First-principles data

rev-vdW-DF2//r²SCAN+rVV10 run on initially bare Si0.5Ge0.5(100), with buckled dimers (p(2×2)), after adsorbing 6.5 F per nm², reaction 1/2 F2(g) → F(surface), 1.23 nm² cell (remark: r2SCAN+rVV10 missed its lab check on metals; a rebuilt layer, which a real surface needn't reach; one random arrangement of the alloy) finished: mean ΔE_rxn from zero up to this coverage = -4.24 eV, mean reaction energy between 4.9 nm⁻² and this coverage = -4.17 eV
rev-vdW-DF2 run on CO(ad) on Ru(0001) precovered with the same species at an areal density of 7.9 nm⁻², 1.02 nm² surface supercell finished: shortest adsorbate-to-substrate C–Ru bond distance = 2.04 Å, intramolecular C–O bond length of the adsorbed species = 1.18 Å
r²SCAN+rVV10 run on bare Mo(110), reaction Hf(OtBu)4 → C16H35HfO4* + H* (by C-H scission; Hf(OtBu)4 = tetrakis(tert-butoxo)hafnium), 1.54 nm² cell finished: Bader net atomic charge of the reacting Mo at the saddle point = 0.25 e, Bader net atomic charge of the reacting C at the saddle point = -0.23 e, Bader net atomic charge of the reacting H at the saddle point = -0.18 e
rev-vdW-DF2 run on the reaction CNH2* → CNH* + H* on Al/Ir-terminated IrAl(110) finished: N-H separation at the saddle point for the dissociating bond = 1.23 Å, TS imaginary mode frequency with a frozen slab (absolute value) = 947 cm⁻¹, q_Bader(ads) at the TS = -0.16 e, zero-point energy contribution to the forward activation barrier = -0.19 eV
optB88-vdW//r²SCAN+rVV10 run on W native oxide, modeled as a-WO3 with 4.1 OH/nm², reaction MoCl5 → MoCl4* + Cl* at a full inhibitor layer of bis(dimethylamino)dimethylsilane (bound by SiMe2(NMe2)2 + 2 H* → SiC4H13N* + C2H7N; 2.0 per nm²), less one molecule per cell,, 1.46 nm² surface unit cell (remark: not checked against measurements; one patch of a glass that a learned potential made) finished: energy change of reaction from isolated reactants to adsorbed products = -1.37 eV
rev-vdW-DF2 run on adsorbed C2H5 on Rh(211) finished: shortest adsorbate-to-substrate C–Rh bond distance = 2.10 Å, shortest adsorbate-to-substrate H–Rh bond distance = 1.90 Å, length of the longest C-H bond within the adsorbed species = 1.16 Å, d(C–C) in the adsorbate = 1.52 Å
HSE06 on r²SCAN+rVV10 geometries run on non-polar orthorhombic (Pbcn) HfO2, clamped to the polar phase's (001) plane at +2% biaxial strain, in its own lowest orientation (remark: not checked against measurements) finished: highest occupied state relative to that of the polar Pca2_1 film (anion alignment) = -0.13 eV, CBO with respect to the polar Pca21 film, aligned at the anions = -0.16 eV
LAK + Boltzmann transport with a constant mean free path run on Mg5Tl2 in Ibam, r²SCAN geometry, c < a < b setting (remark: not checked against measurements) finished: transverse Lorentz-force magnetoresistance Δρ/ρ (mean over three axes, B × MFP = 100 T nm) = 5.0 %, transverse Lorentz-force magnetoresistance Δρ/ρ (mean over three axes, B × MFP = 1000 T nm) = 81 %, ordinary (orbital) longitudinal magnetoresistance averaged over three axes at a field–mean-free-path product of 100 T nm = 2.7 %, ordinary (orbital) longitudinal magnetoresistance averaged over three axes at a field–mean-free-path product of 1000 T nm = 31 %
r²SCAN+rVV10 run on non-crystalline AlN, reaction Al-N + HF → Al-F + H-N of one molecule with one Al-N bond, for one 1.99 Å Al–N linkage taken as typical, its attacked Al having 4 bonds to N and its outgoing N bridging 4 Al at 102°, 103° and 126° to the linkage (remark: a learned potential made the glass; other bonds change too; the molecule falls apart with no barrier) finished: zero-point energy correction to the reaction energy (relative to the free gas and the empty glass) = 0.15 eV
ωB97M-V//r²SCAN+rVV10 run on SiF4 adsorbed on bare α-Al2O3(0001), coverage 0.73 per nm², intact (remark: not checked against measurements; partly dissociated, with a bond stretched by over 18%; a bond of the surface opens) finished: electronic adsorption energy ΔE_ads, exothermic negative = -2.25 eV
PBE0-D3(BJ)//ωB97X-D3(BJ) run on appearance of Br⁺ from gaseous MgClBr under electron impact (co-products: MgCl + 2 e⁻) (remark: not checked against measurements) finished: 0 K thermochemical limit for the reaction = 15.76 eV
transition-state theory on ωB97M-V//PBE0-D3(BJ) run on gas-phase reaction In(NMe2)3 + NH3 → In(NH2)(NMe2)2 + HNMe2 (remark: not checked against measurements; the saddle lies below the separated products; the reactants first form a complex; the barrier from the reactants' complex may be much higher) finished: decadic logarithm of the rate per molecule (s⁻¹) at T = 200 °C with 100 Pa of the co-reactant = 4.2, decadic logarithm of the rate per molecule (s⁻¹) at T = 300 °C with 100 Pa of the co-reactant = 3.9, decadic logarithm of the rate per molecule (s⁻¹) at T = 400 °C with 100 Pa of the co-reactant = 3.7
DD-RSH-CAM run on c-boron nitride, As_{N} finished: 0–0 transition energy for electron capture starting from charge state +1 = 5.33 eV, relaxation energy E_rel (electron capture, initial charge +1) = 0.73 eV, average phonon energy for electron capture in charge state +1 = 137 meV, S (Huang–Rhys, lower bound) for e⁻ capture at q = +1 = 5.3, classical barrier height Eb for radiationless electron capture at defect charge +1 = 7.26 eV, peak emission energy Eem for electron capture at charge +1 (if radiative) = 4.60 eV
r²SCAN-D4//ωB97X-D3(BJ) run on gaseous Ag(OH), name: hydroxosilver (remark: not checked against measurements) finished: vertical ionisation energy (VIE) = 9.12 eV, first adiabatic ionization energy = 9.00 eV, vertical first electron affinity = 1.17 eV, adiabatic electron affinity (AEA) = 1.25 eV, vertical electron detachment energy of the anion = 1.32 eV
ωB97M-V/SMD//B3LYP-D4 with no outer waters run on [Ga(CH4N2O)(H2O)5]3+ (solvent: water), octahedral, singlet, ligand bound by 1 carbonyl O; ligand, in any protonation state: urea finished: Wiberg bond order from Ga to the ligand's carbonyl O = 0.50, lowest Wiberg index between gallium and an aqua ligand = 0.38, WBI_max(Ga–OH₂) = 0.40
r²SCAN+rVV10 run on bare W(110), reaction SiH3(NiPr2) → SiH3* + NiPr2* (SiH3(NiPr2) = (diisopropylamino)silane), 1.13 nm² cell (remark: not checked against measurements) finished: ΔE_rxn (separated reactants → adsorbed products, surface annealed) = -3.60 eV
rev-vdW-DF2 run on amorphous SiO2 surface model (OH coverage = 4.1 nm⁻²), band of the symmetric C-H stretch of CH3 bonded to Si (2 modes per cell) at the reacting site after the step O-H* + SiMe3Cl → O-SiMe2Cl* + CH4, 1.5 nm² supercell (remark: such values missed their lab check in r2SCAN+rVV10; one small patch, and a learned potential made the glass; the product may have lower forms) finished: harmonic band position averaged over modes with intensities as weights = 2945 cm⁻¹
ωB97M-V//ωB97X-D3(BJ) run on the gas-phase ligand exchange Al(CH3CH(CH3)O)(CH3)2 + AlH3 → AlH(CH3CH(CH3)O)(CH3) + AlH2(CH3) (remark: not checked against measurements) finished: heat of reaction ΔH at 298 K = 0.3 kJ/mol, ΔrG(100 °C, 1 bar) = -3.4 kJ/mol, ΔrG(200 °C, 1 bar) = -4.4 kJ/mol, ΔrG(300 °C, 1 bar) = -5.5 kJ/mol, ΔrG(400 °C, 1 bar) = -6.5 kJ/mol
PBEsol on HSE06 geometries run on monoclinic zirconium oxide in P2_1/c, (V_{O}–V_{O}) defect complex, charge -1, spin 1/2, on the O site with 4 Zr at a mean 2.21 Å and the O site with 4 Zr at a mean 2.21 Å, about Ci symmetry, nucleus: O with 3 Zr at 2.06 to 2.12 Å, 2.06 Å from the atom with the most spin, mean of 2 alike (remark: the sign means little, as η is near 1) finished: electric quadrupole interaction constant eQV_zz/h of O-17 = -0.51 MHz
DFT (PBEsol) run on Si(100)-(2×1), with one OH and one H on each dimer, and every OH on the same side of the row, band of the bend of OH bonded to Si (mixed with the rock of CH3 bonded to N; one mode per cell) at the reacting site after the step O-H* + Hf(NEtMe)4 → O-Hf(NEtMe)3* + HNEtMe, 1.2 nm² cell (remark: the product may have lower forms) finished: harmonic frequency ω = 1069 cm⁻¹
DFT (r2SCAN) run on CuAu-I ordered In0.5Ga0.5As, C_{As}, In and Ga in alternate (001) planes (the real alloy is mostly random), charge -1, C2v symmetry, local vibrational mode: the 2nd highest of 3 finished: proportion of the vibrational mode's kinetic energy localised on the carbon of the defect = 0.94, inclination to the c axis of the motion of the carbon atom in the defect = 0 degrees
rev-vdW-DF2 run on solid Cu2(C6H8)(hfac)2 (C6H8 has SMILES C=CC#CCC), molecular crystal, space group Aea2, 4 formula units per primitive cell, an ordered model of a disordered crystal finished: Cu-O bond length (avg.) = 1.956 Å, Cu-C bond length (avg.) = 1.979 Å, shortest intermolecular d(C···H) = 2.66 Å, shortest intermolecular d(O···H) = 2.40 Å, shortest H···H contact between neighboring molecules = 2.15 Å, shortest Cu···Cu contact between neighboring molecules = 3.33 Å
ωB97X-D3(BJ) run on gaseous GaH2(NEt2)⁻, doublet, anion of: (diethylamido)dihydridogallium (remark: the ion is at best metastable) finished: zero-point energy = 4.088 eV
DFT (PBEsol) run on 3C-carborundum, Ar_{i}, lowest-energy structure on the migration pathway (remark: not checked against measurements) finished: Ω_rel at q = 0 = 18.3 Å3